Simulation summary

Sc2NiSi in Fm-3m
functional: r²SCAN+rVV10
net magnetization: 0.00 μ_B/atom

Hf2TiSn2C2 in R-3m
functional: r2SCAN
density: 9.68 g/cm³
energy of cohesion: 6.26 eV per atom
density of states at the Fermi level: 0.29 per eV per atom

Ta3Mo3S2 in P4mm, no spin
functional: r²SCAN+rVV10
formation energy per atom: -0.47 eV per atom

ThIr2 in Fd-3m
functional: r²SCAN, from the Fermi surface
directionally averaged Drude plasma energy: 4.17 eV

LaNi2Ir3 in Amm2
functional: r2SCAN
net magnetization: 0.00 μ_B/atom

bismuth sulfide (Bi2S3) in R-3m, (0001)-oriented surface
functional: r2SCAN
VBM depth below vacuum: 6.59 eV

ZrMo2C2 in R-3m, (0001)-oriented surface, sites: 2
functional: the study of adsorption in the RPA (on RPBE's orbitals and structures)
E_top − E_other for CO (RPA, most favorable other site): -0.01 eV

Ag4Co3ReTe16 in P-1
functional: r²SCAN+rVV10
formation energy per atom: -0.08 eV per atom

ordered Cd0.5Zn0.5Te in I-42d
functional: r²SCAN+rVV10
formation energy per atom: -0.52 eV per atom

MgZnSi2O6 in R3, (01-15)-oriented surface
functional: r2SCAN
remark: may be polar
surface energy per unit area: 1.52 J m-2

Mn2Sc3AlO8 in P213, (100)-oriented surface
functional: r²SCAN+U
surface energy per unit area: 1.10 J m-2

NiFe2AsTe2 in Cmcm
functional: r2SCAN
cell volume per atom: 20.1 Å^3/atom